Calculations on Sr4SnBi [P4/mmm] with r²SCAN yield a field gradient Vzz (Sr) of -1.92 ×10²¹ V/m², a field gradient's asymmetry (Sr) of 0.71, a quadrupole coupling size (Sr) of 14.2 MHz, a highest NQR line (Sr) of 2.26 MHz, a field gradient Vzz (Sn) of 1.08 ×10²¹ V/m² and a field gradient's asymmetry (Sn) of 0.00. Calculations on MgPd3Ag2 [Cmmm] with r²SCAN yield a field gradient Vzz (Mg) of 0.17 ×10²¹ V/m², a field gradient's asymmetry (Mg) of 0.05, a quadrupole coupling size (Mg) of 0.825 MHz and a highest NQR line (Mg) of 0.247 MHz.